DFT results

We ran r2SCAN meta-GGA on V6CoPd (Pm-3) and found that its small-sphere absorption in water over the 400–700 nm range is 11 μm²/μm³ and its small-sphere absorption in water over the 700–1350 nm range is 2.4 μm²/μm³.

When Ga₃Ir₂La (Cmcm) is calculated with r2SCAN meta-GGA, the small-sphere absorption in water over the 400–700 nm range is 20 μm²/μm³ and the small-sphere absorption in water over the 700–1350 nm range is 5.4 μm²/μm³.

When AlScSi (Pnma) is calculated with r2SCAN meta-GGA, the small-sphere absorption in water over the 400–700 nm range is 12 μm²/μm³ and the small-sphere absorption in water over the 700–1350 nm range is 4.8 μm²/μm³.

We ran r2SCAN meta-GGA on zirconium (Ibam) and found that its small-sphere absorption in water over the 400–700 nm range is 12 μm²/μm³ and its small-sphere absorption in water over the 700–1350 nm range is 3.8 μm²/μm³.

When Ga₃Mg₄Pd (Pmm2) is calculated with r2SCAN meta-GGA, the small-sphere absorption in water over the 400–700 nm range is 11 μm²/μm³ and the small-sphere absorption in water over the 700–1350 nm range is 2.7 μm²/μm³.

We ran r2SCAN meta-GGA on Mg3Ni6Ga2 (Im-3m) and found that its small-sphere absorption in water over the 400–700 nm range is 20 μm²/μm³ and its small-sphere absorption in water over the 700–1350 nm range is 4.5 μm²/μm³.

We ran r2SCAN meta-GGA on FeMn₂Ti (F4̄3m) and found that its small-sphere absorption in water over the 400–700 nm range is 12 μm²/μm³ and its small-sphere absorption in water over the 700–1350 nm range is 2.7 μm²/μm³.

We ran r2SCAN meta-GGA on HfNiP (P6₃/mmc) and found that its small-sphere absorption in water over the 400–700 nm range is 14 μm²/μm³ and its small-sphere absorption in water over the 700–1350 nm range is 7.4 μm²/μm³.

We ran r2SCAN meta-GGA on Mg₆PtSn₂ (Immm) and found that its small-sphere absorption in water over the 400–700 nm range is 18 μm²/μm³ and its small-sphere absorption in water over the 700–1350 nm range is 6.6 μm²/μm³.

When Ca4ZnGa2 (R-3m) is calculated with r2SCAN meta-GGA, the small-sphere absorption in water over the 400–700 nm range is 26 μm²/μm³ and the small-sphere absorption in water over the 700–1350 nm range is 7.3 μm²/μm³.

We ran r2SCAN meta-GGA on MoSc₂ (P4/nmm) and found that its small-sphere absorption in water over the 400–700 nm range is 15 μm²/μm³ and its small-sphere absorption in water over the 700–1350 nm range is 5.4 μm²/μm³.

When IrSe₄Sn (C2/m) is calculated with r2SCAN+rVV10, the small-sphere absorption in water over the 400–700 nm range is 7.0 μm²/μm³ and the small-sphere absorption in water over the 700–1350 nm range is 7.9 μm²/μm³.

We ran r2SCAN meta-GGA on Ba₂GaSi (Amm2) and found that its small-sphere absorption in water over the 400–700 nm range is 14 μm²/μm³ and its small-sphere absorption in water over the 700–1350 nm range is 4.7 μm²/μm³.

We ran r2SCAN meta-GGA on O₄ScSr₂ (I4/mmm) and found that its small-sphere absorption in water over the 400–700 nm range is 6.0 μm²/μm³ and its small-sphere absorption in water over the 700–1350 nm range is 17 μm²/μm³.

When Al₂Au₄Ba₃ (C2/m) is calculated with r2SCAN meta-GGA, the small-sphere absorption in water over the 400–700 nm range is 29 μm²/μm³ and the small-sphere absorption in water over the 700–1350 nm range is 6.4 μm²/μm³.

We ran r2SCAN meta-GGA on Ba₂Ge₄IrRh₃ (P4̄m2) and found that its small-sphere absorption in water over the 400–700 nm range is 17 μm²/μm³ and its small-sphere absorption in water over the 700–1350 nm range is 5.7 μm²/μm³.

When Hf6InSb2 (P-62m) is calculated with r2SCAN meta-GGA, the small-sphere absorption in water over the 400–700 nm range is 16 μm²/μm³ and the small-sphere absorption in water over the 700–1350 nm range is 3.7 μm²/μm³.

We ran r2SCAN+rVV10 on Ag₂AlSe₄Zn (I4̄) and found that its small-sphere absorption in water over the 400–700 nm range is 2.8 μm²/μm³ and its small-sphere absorption in water over the 700–1350 nm range is 14 μm²/μm³.

We ran r2SCAN meta-GGA on Ba₂GePd₆Sn (C2/m) and found that its small-sphere absorption in water over the 400–700 nm range is 19 μm²/μm³ and its small-sphere absorption in water over the 700–1350 nm range is 7.1 μm²/μm³.

We ran r2SCAN meta-GGA on CuNb2Te4 (Pm) and found that its small-sphere absorption in water over the 400–700 nm range is 9.9 μm²/μm³ and its small-sphere absorption in water over the 700–1350 nm range is 6.9 μm²/μm³.

We ran r2SCAN meta-GGA on Cu₂HfMg (Fm3̄m) and found that its small-sphere absorption in water over the 400–700 nm range is 22 μm²/μm³ and its small-sphere absorption in water over the 700–1350 nm range is 5.7 μm²/μm³.

When MgHfRh2Ga2 (P-3m1) is calculated with r2SCAN meta-GGA, the small-sphere absorption in water over the 400–700 nm range is 19 μm²/μm³ and the small-sphere absorption in water over the 700–1350 nm range is 5.6 μm²/μm³.

When Ni₃Zn₂ (R3̄m) is calculated with r2SCAN meta-GGA, the small-sphere absorption in water over the 400–700 nm range is 22 μm²/μm³ and the small-sphere absorption in water over the 700–1350 nm range is 6.1 μm²/μm³.

When Al₂Cu₄MgTi (P4/mmm) is calculated with r2SCAN meta-GGA, the small-sphere absorption in water over the 400–700 nm range is 13 μm²/μm³ and the small-sphere absorption in water over the 700–1350 nm range is 5.0 μm²/μm³.